Relaxed structures from a DFT study of Si on Hf's site near the interface of orthorhombic Hf0.5Zr0.5O2(100) on amorphous SiO2

They can include metastable forms and reference structures, such as a clean host or a free molecule. Learned potentials proposed many of the starting structures, and made any amorphous part.

A periodic cell (Hf24O174Si38Zr25, charge +1, net moment 1 μB), relaxed in r2SCAN:
261
Lattice="11.3069 0 0 0.0483 11.343 0 0 0 25.8547" pbc="T T T"
O 9.69 7.997 0.011
O 2.894 6.015 0.094
O 11.18 10.264 0.056
O 6.725 1.098 0.152
O 4.949 7.674 0.199
O 7.272 8.856 0.245
O 9.306 1.889 0.271
O 0.367 6.814 0.281
O 2.446 10.908 0.33
O 4.91 4.157 0.353
Zr 2.384 1.833 0.934
Zr 9.124 4.131 0.916
Hf 1.119 5.037 0.941
Hf 3.537 9.251 0.964
Zr 11.271 8.599 1.22
Zr 6.828 10.71 1.24
Hf 5.906 2.8 1.313
Zr 4.649 5.862 1.26
Hf 10.454 0.609 1.417
Hf 8.225 7.403 1.39
O 4.218 1.646 1.793
O 10.954 3.716 1.81
O 6.59 6.232 1.834
O 8.769 10.767 1.75
O 1.863 8.462 1.858
O 7.652 3.332 2.338
O 0.905 1.081 2.45
O 5.3 10.073 2.369
O 2.05 3.353 2.523
O 3.1 5.599 2.542
O 8.905 5.609 2.573
O 9.873 7.948 2.578
O 6.462 1.021 2.743
O 4.154 7.91 2.654
O 10.987 10.242 2.7
O 0.676 6.189 2.917
O 5.248 4.107 2.964
O 7.464 8.686 2.975
O 2.961 10.769 2.986
O 9.781 1.666 3.088
Zr 4.567 0.408 3.488
Zr 0.218 2.889 3.619
Zr 7.074 5.142 3.638
Zr 2.409 7.357 3.615
Zr 9.21 9.717 3.747
Hf 3.391 4.152 3.922
Hf 7.965 1.852 3.982
Hf 10.288 6.316 4.039
Hf 5.65 8.587 3.985
Hf 1.199 10.893 3.975
O 10.397 4.293 4.539
O 5.791 6.525 4.49
O 1.264 8.835 4.493
O 3.821 2.077 4.626
O 8.033 11.148 4.563
O 7.491 3.61 4.881
O 0.495 1.298 5.033
O 5.081 10.402 5.019
O 2.828 5.782 5.079
O 9.575 8.122 5.077
O 1.736 3.51 5.231
O 8.46 5.881 5.23
O 3.944 8.101 5.273
O 10.708 10.402 5.27
O 6.168 1.496 5.425
O 4.8 4.089 5.735
O 0.251 6.565 5.693
O 6.943 8.831 5.689
O 2.499 11.143 5.662
O 9.15 2.005 5.758
Si 4.945 2.48 5.844
Zr 8.969 4.064 6.347
Zr 4.597 6.356 6.323
Zr 0.064 8.659 6.29
Zr 2.126 1.765 6.358
Zr 6.844 10.952 6.37
Hf 10.281 0.618 6.633
Hf 1.304 5.106 6.643
Hf 8.124 7.458 6.615
Hf 3.633 9.699 6.604
O 4.149 1.855 7.124
O 6.42 6.236 7.142
O 1.925 8.606 7.14
O 10.907 3.958 7.155
O 8.687 10.768 7.16
O 0.744 1.103 7.609
O 5.355 10.219 7.64
O 3.131 5.59 7.661
O 9.909 7.968 7.656
O 8.783 5.754 7.844
O 11.039 10.21 7.849
O 7.751 3.469 7.918
O 4.268 7.955 7.854
O 1.917 3.342 7.95
O 6.601 0.974 8.077
O 0.756 6.249 8.33
O 7.515 8.593 8.344
O 3.048 10.935 8.311
O 9.742 1.683 8.446
O 5.222 4.025 8.811
Zr 2.494 7.425 8.878
Zr 9.23 9.755 8.937
Zr 4.796 0.662 8.988
Zr 0.07 2.877 8.985
Zr 7.001 5.218 8.953
Hf 10.212 6.448 9.198
Hf 1.229 10.818 9.166
Hf 5.709 8.706 9.304
Hf 7.881 1.968 9.36
Hf 3.276 4.031 9.371
O 5.727 6.654 9.722
O 1.222 8.76 9.657
O 10.299 4.39 9.832
O 3.503 1.966 9.973
O 0.658 1.22 10.098
O 8.339 11.275 10.052
O 2.716 5.846 10.27
O 9.604 8.176 10.257
O 5.164 10.486 10.25
O 8.428 5.996 10.423
O 10.748 10.389 10.389
O 7.286 3.737 10.538
O 3.886 8.233 10.539
O 6.187 1.47 10.666
O 1.584 3.564 10.66
O 4.649 4.275 11.025
O 11.315 6.568 11.03
O 7.014 8.961 10.967
O 9.206 2.239 11.133
O 2.269 10.831 11.123
Zr 4.464 6.46 11.443
Zr 2.186 1.548 11.528
Zr 9.049 4.301 11.544
Zr 0.149 8.685 11.482
Hf 9.972 0.422 11.677
Zr 6.766 10.964 11.713
Hf 1.227 5.296 11.892
Hf 8.24 7.573 11.87
Hf 5.953 3.042 12.163
O 6.38 6.369 12.187
O 1.851 8.237 12.306
Hf 3.364 9.533 12.346
O 10.878 4.018 12.543
O 0.275 1.495 12.6
O 8.466 11.15 12.659
O 3.026 5.822 12.841
O 9.898 8.203 12.904
O 3.49 0.98 12.975
O 8.775 5.832 13.031
O 10.981 10.348 12.961
O 5.191 10.393 13.114
O 6.1 1.282 13.184
O 4.625 7.773 13.185
O 1.901 3.288 13.281
O 7.48 3.808 13.303
Si 0.288 2.875 13.421
O 4.523 3.465 13.538
O 7.29 8.3 13.55
Si 6.107 7.247 13.597
Si 4.806 0.503 13.815
O 0.818 5.887 13.804
Si 10.348 9.301 14.044
Si 7.822 5.17 14.199
O 2.709 9.889 14.195
Si 2.304 6.148 14.343
Si 3.167 3.527 14.391
O 6.49 6.04 14.653
O 0.323 8.729 14.83
O 11.04 2.684 14.872
O 9.213 9.615 15.147
O 2.913 4.903 15.188
O 2.569 7.468 15.208
Si 1.888 8.946 15.207
O 4.759 0.662 15.437
O 2.883 2.358 15.472
O 8.71 4.995 15.527
O 0.377 0.285 15.965
Si 11.077 1.759 16.197
Si 4.107 1.833 16.389
O 5.077 3.143 16.542
O 9.541 7.363 16.469
O 9.526 1.565 16.6
Si 9.227 8.951 16.644
O 1.798 9.557 16.723
Si 9.439 5.778 16.758
O 10.835 5.015 17.064
Si 0.557 10.505 17.157
O 0.572 2.628 17.3
O 7.514 3.06 17.341
O 7.798 9.15 17.428
O 10.463 9.695 17.407
Si 6.054 3.57 17.765
O 3.661 1.413 17.894
Si 8.721 2.153 17.867
Si 11.113 3.8 18.118
O 8.665 5.569 18.145
O 6.115 5.148 18.151
O 0.802 0.023 18.499
O 8.109 0.912 18.683
O 9.766 3.079 18.705
Si 7.092 8.909 18.896
Si 7.351 5.801 19.016
O 5.562 2.74 19.064
O 5.48 9.077 19.174
O 0.706 4.311 19.331
O 7.312 7.373 19.297
Si 4.245 1.853 19.363
O 1.294 6.901 19.67
O 7.821 9.931 19.915
Si 8.463 0.041 19.991
O 0.596 9.388 20.045
Si 0.331 10.962 19.977
O 10.084 11.238 20.146
O 4.686 0.531 20.156
O 3.294 2.671 20.412
O 7.482 5.045 20.431
Si 1.171 5.438 20.358
O 3.11 8.714 20.412
Si 1.57 8.236 20.552
Si 4.716 8.795 20.598
O 2.628 5.114 20.949
O 1.022 0.459 21.126
O 5.084 4.373 21.22
O 7.956 0.865 21.259
O 5.244 7.442 21.323
Si 3.572 3.921 21.442
O 0.16 5.536 21.629
Si 4.685 0.152 21.735
Si 6.595 4.604 21.702
O 5.08 9.929 21.705
O 1.075 7.95 22.077
O 7.22 3.24 22.277
O 3.265 0.393 22.414
Si 7.231 1.644 22.43
Si 1.695 0.653 22.563
O 5.737 1.05 22.572
O 6.527 5.761 22.84
Si 0.443 6.63 22.794
Si 5.501 7.016 22.863
O 3.381 3.688 23.046
O 1.408 2.129 23.172
O 4.106 6.687 23.602
O 10.403 6.797 23.667
O 6.207 8.21 23.731
O 1.189 10.915 23.657
O 8.098 1.365 23.779
O 1.611 6.191 23.813
Si 2.518 2.861 24.14
Si 2.832 6.931 24.589
O 3.324 1.75 24.984
O 2.668 8.464 25.098
Si 5.903 8.691 25.22
Si 1.119 11.085 25.242
Si 7.934 1.917 25.258
Si 10.2 6.463 25.251
O 1.875 3.585 25.517
O 10.706 4.827 25.515
O 7.455 3.426 25.583
O 5.223 10.117 25.593
O 0.578 1.215 25.768
O 8.648 5.913 25.803

A periodic cell (Hf24O174Si38Zr25, charge +1, net moment 1 μB), relaxed in r2SCAN:
261
Lattice="11.3069 0 0 0.0483 11.343 0 0 0 25.8547" pbc="T T T"
O 11.195 10.296 0.041
O 6.744 1.113 0.186
O 2.881 6.039 0.152
O 4.942 7.704 0.224
O 7.27 8.89 0.237
O 9.32 1.91 0.265
O 0.347 6.807 0.316
O 4.894 4.159 0.403
O 2.453 10.937 0.354
Zr 2.426 1.866 0.923
Zr 9.137 4.146 0.902
Hf 1.105 5.007 0.932
Hf 3.556 9.307 1.038
Zr 11.315 8.63 1.197
Hf 5.93 2.816 1.344
Zr 4.637 5.886 1.281
Zr 6.822 10.725 1.27
Hf 10.485 0.63 1.405
Hf 8.258 7.454 1.36
O 4.256 1.636 1.756
O 10.944 3.722 1.817
O 6.607 6.254 1.807
O 8.776 10.803 1.763
O 1.882 8.448 1.885
O 0.946 1.117 2.444
O 7.716 3.359 2.364
O 5.315 10.112 2.406
O 2.069 3.428 2.462
O 8.924 5.662 2.549
O 9.915 7.975 2.553
O 3.207 5.598 2.654
O 4.181 7.937 2.673
O 11.017 10.269 2.683
O 6.453 1.076 2.796
O 0.721 6.154 2.929
O 5.319 4.089 3.008
O 7.486 8.705 2.96
O 2.989 10.738 3.002
O 9.82 1.656 3.079
Zr 4.527 0.52 3.574
Zr 0.301 2.887 3.612
Zr 7.087 5.238 3.562
Zr 2.447 7.344 3.628
Zr 9.24 9.734 3.737
Hf 8.021 1.821 3.934
Hf 3.466 4.071 3.996
Hf 10.325 6.338 4.003
Hf 5.666 8.665 3.993
Hf 1.228 10.909 3.981
O 3.497 2.001 4.46
O 10.339 4.272 4.505
O 5.85 6.581 4.483
O 1.24 8.814 4.479
O 8.054 11.17 4.551
O 7.347 3.62 4.888
O 0.486 1.31 5.016
O 9.591 8.113 5.047
O 2.909 5.775 5.138
O 5.111 10.469 5.055
O 1.709 3.592 5.225
O 8.485 5.86 5.211
O 3.969 8.147 5.269
O 10.706 10.409 5.263
O 6.234 1.589 5.544
O 9.162 2.058 5.724
O 0.259 6.54 5.679
O 6.989 8.871 5.679
O 2.436 11.073 5.711
O 4.929 4.1 5.824
Si 6.235 3.151 6.072
Zr 2.326 1.797 6.31
Zr 9.153 4.105 6.28
Zr 4.602 6.418 6.327
Zr 0.087 8.644 6.264
Zr 6.839 11.027 6.391
Hf 10.353 0.654 6.592
Hf 8.109 7.462 6.583
Hf 3.642 9.725 6.641
Hf 1.393 5.145 6.654
O 10.969 4.007 7.14
O 6.438 6.295 7.133
O 1.938 8.526 7.107
O 8.7 10.849 7.178
O 3.996 1.576 7.292
O 7.223 3.518 7.356
O 0.786 1.132 7.606
O 9.895 7.925 7.631
O 3.183 5.629 7.704
O 5.4 10.222 7.669
O 11.037 10.213 7.82
O 1.952 3.396 7.949
O 8.787 5.603 7.851
O 4.29 7.974 7.857
O 6.601 0.993 8.128
O 0.769 6.253 8.344
O 7.53 8.589 8.334
O 9.671 1.893 8.358
O 3.047 10.7 8.438
O 5.207 4.009 8.845
Zr 6.929 5.254 8.933
Zr 2.504 7.451 8.885
Zr 9.239 9.724 8.897
Zr 4.734 0.684 8.971
Zr 0.137 2.883 8.96
Hf 10.216 6.417 9.183
Hf 1.2 10.827 9.164
Hf 5.704 8.751 9.305
Hf 7.905 1.844 9.41
Hf 3.27 4.033 9.4
O 1.183 8.751 9.64
O 5.728 6.662 9.702
O 10.329 4.374 9.832
O 0.602 1.23 10.116
O 3.499 1.97 10.068
O 8.371 11.277 10.051
O 9.61 8.154 10.235
O 7.369 3.683 10.336
O 2.712 5.845 10.288
O 5.148 10.48 10.3
O 8.405 5.987 10.396
O 10.729 10.375 10.382
O 3.891 8.228 10.533
O 6.209 1.452 10.731
O 1.575 3.561 10.665
O 7.035 8.967 10.947
O 4.697 4.294 11.034
O 11.298 6.553 11.029
O 9.183 2.206 11.186
O 2.205 10.826 11.151
Zr 9.054 4.277 11.494
Zr 4.452 6.463 11.454
Zr 0.15 8.672 11.467
Zr 2.155 1.528 11.563
Hf 9.975 0.395 11.705
Hf 8.246 7.563 11.841
Zr 6.728 10.932 11.76
Hf 1.217 5.293 11.895
Hf 5.933 3.005 12.167
O 6.383 6.388 12.161
O 1.861 8.217 12.282
Hf 3.351 9.543 12.332
O 10.864 4.013 12.542
O 0.249 1.485 12.637
O 8.455 11.122 12.661
O 3.029 5.804 12.848
O 9.896 8.188 12.89
O 3.46 0.929 13
O 8.779 5.816 12.993
O 10.987 10.326 12.966
O 6.07 1.269 13.232
O 7.462 3.813 13.239
O 4.623 7.767 13.184
O 5.181 10.369 13.156
O 1.881 3.273 13.288
Si 0.262 2.877 13.437
O 4.498 3.423 13.525
O 7.295 8.308 13.527
Si 6.115 7.254 13.578
O 0.82 5.874 13.809
Si 4.778 0.479 13.851
Si 10.345 9.274 14.04
Si 7.825 5.167 14.159
O 2.694 9.867 14.184
Si 2.308 6.13 14.347
Si 3.15 3.505 14.393
O 6.496 6.036 14.621
O 0.318 8.695 14.825
O 11.028 2.696 14.896
O 9.213 9.602 15.142
O 2.915 4.884 15.19
O 2.571 7.45 15.211
Si 1.881 8.924 15.201
O 4.729 0.639 15.471
O 2.859 2.341 15.477
O 8.706 4.983 15.491
O 0.364 0.284 15.973
Si 11.061 1.756 16.212
Si 4.081 1.827 16.403
O 5.049 3.142 16.539
O 9.527 7.351 16.452
O 9.509 1.557 16.611
Si 9.222 8.941 16.64
Si 9.419 5.766 16.736
O 1.793 9.546 16.71
O 10.812 5.002 17.057
Si 0.556 10.493 17.153
O 0.548 2.618 17.326
O 7.492 3.069 17.317
O 7.797 9.145 17.432
O 10.463 9.679 17.402
Si 6.034 3.577 17.754
O 3.637 1.415 17.906
Si 8.69 2.16 17.864
Si 11.085 3.8 18.127
O 6.093 5.153 18.15
O 8.634 5.567 18.117
O 0.869 11.336 18.5
O 8.059 0.932 18.686
O 9.731 3.087 18.707
Si 7.087 8.913 18.901
Si 7.334 5.804 19.01
O 5.553 2.747 19.054
O 5.474 9.075 19.181
O 0.67 4.324 19.34
O 7.307 7.376 19.303
Si 4.241 1.858 19.365
O 1.267 6.913 19.673
O 7.811 9.944 19.916
Si 8.444 0.059 19.985
Si 0.316 10.963 19.973
O 0.552 9.386 20.084
O 10.07 11.27 20.094
O 4.701 0.539 20.15
O 3.288 2.674 20.409
O 7.476 5.052 20.428
Si 1.163 5.447 20.358
O 3.091 8.736 20.386
Si 1.558 8.245 20.556
Si 4.696 8.803 20.599
O 2.636 5.126 20.911
O 0.998 0.464 21.124
O 5.083 4.38 21.206
O 7.964 0.877 21.269
O 5.199 7.45 21.343
Si 3.569 3.934 21.425
Si 4.684 0.163 21.729
Si 6.587 4.619 21.701
O 0.186 5.534 21.655
O 5.062 9.936 21.706
O 1.111 7.945 22.092
O 7.211 3.255 22.282
O 3.259 0.424 22.386
Si 7.228 1.657 22.435
Si 1.689 0.67 22.55
O 5.737 1.056 22.57
O 6.507 5.778 22.838
Si 0.468 6.635 22.814
Si 5.477 7.031 22.883
O 3.371 3.71 23.027
O 1.396 2.15 23.148
O 4.098 6.701 23.652
O 10.417 6.813 23.667
O 6.184 8.232 23.743
O 1.212 10.935 23.657
O 8.086 1.381 23.789
O 1.615 6.21 23.86
Si 2.51 2.875 24.115
Si 2.826 6.964 24.644
O 3.319 1.76 24.95
Si 10.21 6.48 25.25
O 2.649 8.493 25.151
Si 5.886 8.718 25.234
Si 1.145 11.115 25.242
Si 7.937 1.929 25.271
O 1.881 3.606 25.486
O 10.708 4.828 25.495
O 7.454 3.439 25.601
O 5.215 10.144 25.622
O 0.6 1.244 25.764
O 8.661 5.942 25.796
O 9.708 8.034 25.844

A periodic cell (Hf24O174Si38Zr25), relaxed in r2SCAN:
261
Lattice="11.3069 0 0 0.0483 11.343 0 0 0 25.8547" pbc="T T T"
O 9.707 7.995 0.016
O 2.911 6.012 0.076
O 11.196 10.253 0.064
O 6.74 1.096 0.153
O 4.964 7.675 0.198
O 7.288 8.86 0.234
O 9.322 1.888 0.268
O 4.931 4.162 0.331
O 0.39 6.819 0.272
O 2.46 10.908 0.328
Zr 2.387 1.829 0.943
Zr 9.138 4.136 0.921
Hf 1.143 5.05 0.965
Hf 3.553 9.255 0.975
Zr 11.282 8.591 1.238
Hf 5.912 2.805 1.308
Zr 4.658 5.857 1.259
Zr 6.838 10.707 1.251
Hf 10.462 0.606 1.425
Hf 8.231 7.406 1.388
O 8.78 10.772 1.748
O 4.227 1.651 1.785
O 10.966 3.726 1.814
O 6.601 6.236 1.825
O 1.879 8.465 1.85
O 7.657 3.332 2.335
O 5.294 10.07 2.358
O 0.912 1.079 2.451
O 2.054 3.343 2.518
O 3.077 5.59 2.508
O 8.914 5.611 2.566
O 9.87 7.952 2.582
O 6.466 1.018 2.742
O 4.16 7.9 2.655
O 10.993 10.243 2.707
O 5.249 4.128 2.932
O 0.673 6.208 2.902
O 7.464 8.706 2.956
O 2.966 10.774 2.98
O 9.788 1.672 3.082
Zr 4.572 0.408 3.494
Zr 0.226 2.889 3.628
Zr 7.084 5.149 3.638
Zr 2.416 7.357 3.622
Zr 9.217 9.722 3.761
Hf 3.397 4.154 3.912
Hf 7.973 1.857 3.988
Hf 10.29 6.325 4.045
Hf 5.66 8.584 3.99
Hf 1.208 10.898 3.99
O 10.409 4.3 4.536
O 5.801 6.53 4.472
O 1.277 8.839 4.488
O 3.829 2.079 4.612
O 8.041 11.157 4.558
O 7.501 3.618 4.881
O 0.505 1.305 5.038
O 2.837 5.786 5.046
O 5.089 10.404 5.012
O 9.588 8.129 5.075
O 1.743 3.519 5.221
O 8.468 5.893 5.213
O 3.956 8.098 5.279
O 10.721 10.409 5.277
O 6.178 1.505 5.418
O 4.795 4.094 5.678
O 0.263 6.574 5.68
O 6.968 8.847 5.666
O 2.51 11.147 5.661
O 9.166 2.005 5.75
Si 4.953 2.487 5.84
Zr 4.596 6.345 6.335
Zr 0.07 8.664 6.301
Zr 2.142 1.786 6.364
Zr 8.989 4.069 6.352
Zr 6.853 10.956 6.373
Hf 8.131 7.465 6.62
Hf 3.636 9.699 6.612
Hf 10.296 0.634 6.657
Hf 1.307 5.113 6.653
O 4.159 1.827 7.101
O 6.43 6.296 7.109
O 1.926 8.617 7.14
O 10.927 3.945 7.157
O 8.699 10.775 7.156
O 0.773 1.111 7.616
O 3.092 5.658 7.619
O 5.364 10.217 7.631
O 9.911 7.972 7.656
O 8.77 5.746 7.82
O 7.807 3.437 7.909
O 4.267 7.962 7.864
O 11.047 10.216 7.852
O 1.969 3.364 7.951
O 6.615 0.968 8.072
O 0.73 6.255 8.324
O 7.515 8.612 8.339
O 3.059 10.927 8.315
O 9.774 1.667 8.464
O 5.205 4.123 8.516
Zr 6.901 5.153 8.891
Zr 2.494 7.411 8.887
Zr 9.234 9.756 8.936
Zr 4.815 0.647 8.986
Zr 0.132 2.893 8.998
Hf 10.181 6.426 9.195
Hf 1.244 10.81 9.175
Hf 5.709 8.684 9.317
Hf 7.901 1.961 9.363
Hf 3.45 4.023 9.36
O 5.723 6.645 9.729
O 1.226 8.761 9.662
O 10.295 4.375 9.828
O 3.543 1.976 9.961
O 0.665 1.209 10.1
O 8.341 11.268 10.056
O 2.731 5.823 10.244
O 5.163 10.47 10.25
O 9.594 8.168 10.251
O 8.418 5.982 10.424
O 10.749 10.382 10.391
O 7.248 3.724 10.514
O 3.875 8.213 10.555
O 6.179 1.46 10.657
O 1.569 3.54 10.658
O 11.322 6.562 11.014
O 7.012 8.959 10.971
O 9.184 2.234 11.14
O 4.598 4.287 11.133
O 2.296 10.842 11.119
Zr 2.186 1.573 11.515
Zr 9.016 4.298 11.529
Zr 4.46 6.403 11.461
Zr 0.137 8.67 11.473
Hf 9.966 0.421 11.673
Zr 6.756 10.974 11.717
Hf 1.227 5.272 11.867
Hf 8.23 7.56 11.856
Hf 5.894 3.069 12.163
O 6.383 6.372 12.195
O 1.827 8.248 12.32
Hf 3.365 9.508 12.326
O 10.859 4.012 12.527
O 0.272 1.494 12.598
O 8.46 11.153 12.66
O 2.99 5.836 12.852
O 9.885 8.201 12.9
O 3.479 1.027 12.977
O 8.775 5.829 13.034
O 10.97 10.351 12.959
O 5.162 10.408 13.109
O 6.088 1.283 13.175
O 4.616 7.765 13.196
O 1.892 3.293 13.288
O 7.449 3.823 13.29
Si 0.277 2.88 13.407
O 7.286 8.309 13.547
Si 6.104 7.257 13.598
O 4.54 3.444 13.654
Si 4.787 0.524 13.806
O 0.775 5.881 13.784
Si 10.33 9.305 14.032
Si 7.808 5.174 14.188
O 2.704 9.889 14.187
Si 2.252 6.147 14.339
Si 3.147 3.53 14.419
O 6.49 6.055 14.661
O 0.299 8.747 14.84
O 11.027 2.692 14.862
O 9.197 9.62 15.142
O 2.853 4.909 15.202
O 2.525 7.466 15.209
Si 1.872 8.955 15.193
O 4.736 0.674 15.435
O 2.839 2.366 15.511
O 8.695 4.988 15.522
O 0.357 0.293 15.961
Si 11.065 1.77 16.184
Si 4.082 1.835 16.394
O 9.527 7.364 16.466
O 9.514 1.58 16.595
O 5.05 3.145 16.57
Si 9.218 8.955 16.633
Si 9.422 5.777 16.745
O 1.788 9.569 16.714
O 10.822 5.023 17.064
Si 0.544 10.512 17.146
O 0.555 2.633 17.297
O 7.497 3.058 17.353
O 7.79 9.153 17.426
O 10.449 9.7 17.404
Si 6.037 3.566 17.778
O 3.655 1.402 17.906
Si 8.714 2.159 17.868
Si 11.102 3.807 18.113
O 8.649 5.568 18.134
O 6.098 5.145 18.166
O 0.786 0.033 18.492
O 8.119 0.909 18.687
O 9.756 3.087 18.708
Si 7.092 8.91 18.894
Si 7.342 5.8 19.014
O 5.56 2.734 19.082
O 5.482 9.083 19.178
O 0.698 4.316 19.327
O 7.308 7.373 19.296
Si 4.241 1.845 19.371
O 1.303 6.902 19.666
O 7.826 9.928 19.915
Si 8.467 0.038 19.995
O 0.609 9.391 20.026
Si 0.335 10.965 19.973
O 4.683 0.524 20.164
O 10.088 11.232 20.163
O 3.293 2.664 20.424
O 7.481 5.045 20.43
Si 1.173 5.439 20.354
O 3.117 8.712 20.419
Si 1.574 8.239 20.547
Si 4.722 8.796 20.603
O 2.631 5.108 20.94
O 1.032 0.452 21.125
O 5.084 4.371 21.229
O 7.953 0.86 21.261
O 5.259 7.443 21.321
Si 3.57 3.918 21.449
O 0.165 5.543 21.626
Si 4.686 0.15 21.744
Si 6.597 4.602 21.703
O 5.086 9.927 21.713
O 1.062 7.962 22.066
O 7.225 3.238 22.273
O 3.267 0.389 22.422
Si 7.235 1.642 22.436
Si 1.696 0.651 22.569
O 5.739 1.052 22.576
O 6.539 5.762 22.837
Si 0.448 6.638 22.792
Si 5.514 7.018 22.864
O 3.373 3.692 23.051
O 1.409 2.13 23.171
O 4.117 6.688 23.592
O 10.41 6.799 23.668
O 6.218 8.212 23.728
O 1.189 10.914 23.66
O 8.106 1.365 23.779
O 1.627 6.206 23.795
Si 2.516 2.862 24.15
Si 2.845 6.939 24.585
O 3.325 1.748 24.98
O 2.689 8.471 25.089
Si 5.914 8.694 25.221
Si 1.129 11.078 25.25
Si 7.948 1.916 25.264
Si 10.215 6.463 25.257
O 1.879 3.585 25.525
O 10.72 4.833 25.52
O 7.471 3.426 25.578
O 5.236 10.12 25.587
O 0.585 1.208 25.768
O 8.658 5.915 25.798
